1. yttrium iron carbide (Y2FeC2) [No. 12], (001) surface plane, thickness t = 5.6 Å: PBEsol WF 2.23 eV
2. Mg2La3Ag [P4/mmm], (110) surface, 11.0 Å film: LDA WF 3.22 eV
3. Mo2GaC MAX phase [P63/mmc], (10-10) surface, 13.1 Å film: HSE06 WF 4.01 eV
4. Ba-Mg-Ag compound Ba6Mg5Ag [No. 65], (010) surface plane, thickness t = 9.0 Å: AM05 WF 1.40 eV
5. Hf-Pd-Zn compound HfPd6Zn5 [No. 65], (010) surface plane, thickness t = 6.0 Å: HSE06 WF 4.38 eV
6. L12 CuAu3, (311) surface plane, thickness t = 7.2 Å: mTASK WF 4.50 eV
7. NbRhAl2, (110) film, about 8 Å thick (on the ordered crystal's own axes): HSE06 WF 4.34 eV
8. Ru-Rh compound Ru4Rh3 [No. 176], (0001) surface plane, thickness t = 4.3 Å: HSE06 WF 5.16 eV
9. MgAgCu2 [I4/mmm], (100) surface, 3.8 Å film: PBEsol WF 4.00 eV
10. Os-Al compound OsAl, (110) surface slab, ~11 Å thick, outermost Os replaced by Ir: HSE06 WF 4.90 eV
11. Pt-Ni-Cu-Al compound PtNi4CuAl4 [No. 38], (010) surface plane, thickness t = 7.6 Å: r2SCAN WF 4.84 eV
12. ordered Hf0.6Zr0.4S0.4Se1.6, P_Se (site 4 of 8) in a sheet, dopant: P, 6.25%: HSE06 (remark: doubtful: the k-mesh, or the interpolation on it, may be too coarse) WF 6.19 eV
13. W-Rh compound WRh5 [No. 38], (010) surface plane, thickness t = 8.2 Å: r²SCAN+SOC WF 4.46 eV
14. ZrNiGeAs [No. 129], (100) surface plane, thickness t = 3.7 Å: r²SCAN+rVV10 WF 4.24 eV
15. Nb2Mn3Al [P63/mmc], (10-10) surface, 8.3 Å film: PBEsol WF 4.34 eV
16. HfVS2Se2 [Pm], sheet, 1 layer: r2SCAN (remark: doubtful) WF 5.97 eV
17. Fe-Co compound Fe2Co3, (0001) surface slab, ~8 Å thick ({111} of the parent cubic lattice), outermost Co replaced by Pd: PBEsol+SOC WF 4.45 eV
18. Sr-La-Ag compound SrLa5Ag6 [No. 65], (010) surface plane, thickness t = 8.0 Å: WC WF 2.39 eV
19. Mg4GaSn5 [P4/mmm], (110) surface, 9.4 Å film: r2SCAN WF 4.00 eV
20. Co-Ga compound Co3Ga [No. 139], (100) surface plane, thickness t = 7.2 Å: r2SCAN WF 4.36 eV
21. BaLa2Se3 [P-3m1], (10-10) surface, 3.8 Å film: PBEsol WF 3.05 eV
22. lanthanum platinum palladium silicide (LaPt2PdSi2) [No. 164], (10-10) surface plane, thickness t = 10.9 Å: r²SCAN+SOC WF 4.53 eV
23. Pd-Au compound Pd5Au7, (100) surface slab, ~13 Å thick ({10-12} of the parent hexagonal lattice), outermost Au replaced by Ag: HSE06 WF 4.89 eV
24. La-Ir-Pd-Sn compound La3IrPd2Sn3 [No. 189], (10-10) surface plane, thickness t = 13.1 Å: HSE06 WF 2.62 eV
25. Mg-Sc-Zr compound MgScZr, (100) surface slab, ~8 Å thick, outermost Mg replaced by Cd: r2SCAN WF 3.31 eV
26. Y-Pt-Sn compound YPt2Sn, (10-10) surface slab, thickness ≈ 12 Å: optPBE-vdW WF 4.00 eV
27. Y-Pt-Zn-Al compound YPtZnAl2 [No. 107], (100) surface plane, thickness t = 12.2 Å: TM WF 4.25 eV
28. Y-Ru-Sn compound YRuSn2 [No. 63], (001) surface plane, thickness t = 14.7 Å: PBEsol WF 4.06 eV
29. Pr2CuO4 [I4/mmm], (100) surface, 7.8 Å film: PBEsol WF 3.12 eV
30. LaRhNiSnSb [P4/nmm], (100) surface, 8.8 Å film: PBEsol WF 4.02 eV
31. Ti3FeIr2 [P4/mmm], (110) surface, 4.1 Å film: HSE06 WF 4.25 eV
32. Hf-Nb-Sn compound HfNbSn [No. 139], (001) surface plane, thickness t = 7.6 Å: r²SCAN+rVV10 WF 3.95 eV